First-principles data

- Mn$_{2}$P$_{5}$O$_{16}$ (P2/c): r2SCAN+U magnetic moment per atom 0.30 Bohr magnetons per atom
- HfCoIrIn (F$\bar{4}$3m): r2SCAN meta-GGA magnetic moment per atom 0.00 Bohr magnetons per atom
- VPdAu$_{6}$ (P4/mmm): r2SCAN meta-GGA magnetic moment per atom 0.00 Bohr magnetons per atom
- LiSrPuCl6 (P-31c): r2SCAN+U magnetic moment per atom 0.56 Bohr magnetons per atom
- La$_{4}$NiAl (P2$_{1}$/m): r2SCAN meta-GGA magnetic moment per atom 0.07 Bohr magnetons per atom
- BaCa$_{2}$Mg (P4/mmm): r2SCAN meta-GGA magnetic moment per atom 0.00 Bohr magnetons per atom
- Ca$_{2}$ZnRhO$_{6}$ (C2/m): r2SCAN meta-GGA magnetic moment per atom 0.00 Bohr magnetons per atom
- Ti$_{2}$Pd$_{3}$Sb (C2/m): r2SCAN meta-GGA magnetic moment per atom 0.25 Bohr magnetons per atom
- VNiIr$_{2}$ (P4/mmm): r2SCAN meta-GGA magnetic moment per atom 0.09 Bohr magnetons per atom
- KMn2O(HPO4)(PO4) (P21/m): r2SCAN+U magnetic moment per atom 0.53 Bohr magnetons per atom
- Zr$_{8}$Fe$_{2}$Ni (C2/m): r2SCAN meta-GGA magnetic moment per atom 0.00 Bohr magnetons per atom
- CsCdRuBr6 (C2): r2SCAN+rVV10 magnetic moment per atom 0.11 Bohr magnetons per atom